Crystal, Space group, System, Theory, Average electron effective mass [m0]
YSc2Al2N5, C2/m, +1% biaxial strain in the (001) plane, r²SCAN, 0.42